[r2SCAN+rVV10] C8H16Cl2S2Se in C2/c, monoclinic: elastic constant (C11) = 24.2 GPa, elastic constant (C12) = 4.6 GPa, elastic constant (C13) = 8.3 GPa, elastic constant (C22) = 30.5 GPa, elastic constant (C23) = 8.9 GPa, elastic constant (C33) = 26.3 GPa
[r2SCAN] Fe1 La2 Sn1 Y1 in P4/mmm, tetragonal: elastic constant (C11) = 103 GPa, elastic constant (C12) = 33.8 GPa, elastic constant (C13) = 34.8 GPa, elastic constant (C33) = 102 GPa, elastic constant (C44) = 43.0 GPa, elastic constant (C66) = 33.7 GPa
[r2SCAN] In1 Zn1 Zr6 in P4/mmm, tetragonal: elastic constant (C11) = 145 GPa, elastic constant (C12) = 75.6 GPa, elastic constant (C13) = 75.2 GPa, elastic constant (C33) = 144 GPa, elastic constant (C44) = 66.0 GPa, elastic constant (C66) = 67.9 GPa
[r2SCAN] In1 La1 O6 Te1 in P312, trigonal: elastic constant (C11) = 240 GPa, elastic constant (C12) = 128 GPa, elastic constant (C13) = 91.2 GPa, elastic constant (C33) = 153 GPa, elastic constant (C44) = 57.7 GPa, elastic constant (C15) = -17.9 GPa
[r2SCAN] Al1 Si3 Sr2 in Imm2, orthorhombic: elastic constant (C44) = 51.2 GPa, elastic constant (C55) = 44.3 GPa, elastic constant (C66) = 49.2 GPa
[r2SCAN] Hf3 N2 in R-3c, rhombohedral: elastic constant (C11) = 408 GPa, elastic constant (C12) = 138 GPa, elastic constant (C13) = 126 GPa, elastic constant (C33) = 419 GPa, elastic constant (C44) = 137 GPa, elastic constant (C14) = 0.0 GPa
[r2SCAN+rVV10] Sc5 Sn1 Te5 in C2/m, monoclinic: elastic constant (C46) = -0.3 GPa
[r2SCAN+U] Ni1 O2 Se1 in Pm, monoclinic: elastic constant (C44) = 17.7 GPa, elastic constant (C55) = 28.8 GPa, elastic constant (C66) = 25.6 GPa, elastic constant (C15) = 15.1 GPa, elastic constant (C25) = 8.2 GPa, elastic constant (C35) = 13.8 GPa
[r2SCAN+U] Cr1 O3 V1 in R-3, rhombohedral: elastic constant (C11) = 361 GPa, elastic constant (C12) = 154 GPa, elastic constant (C13) = 169 GPa, elastic constant (C33) = 362 GPa, elastic constant (C44) = 123 GPa, elastic constant (C14) = -3.0 GPa
[r2SCAN+rVV10] Hf2 S6 Zr1 in C2/m, monoclinic: elastic constant (C46) = 26.9 GPa
[r2SCAN+rVV10] CuTaS3 in P21/m: elastic constant (C11) = 129 GPa, elastic constant (C12) = 46.1 GPa, elastic constant (C13) = 4.6 GPa, elastic constant (C22) = 158 GPa, elastic constant (C23) = 14.9 GPa, elastic constant (C33) = 44.3 GPa
[r2SCAN] C1 Sn3 Zr5 in P6_3/mcm, hexagonal: elastic constant (C11) = 223 GPa, elastic constant (C12) = 79.9 GPa, elastic constant (C13) = 62.0 GPa, elastic constant (C33) = 231 GPa, elastic constant (C44) = 76.8 GPa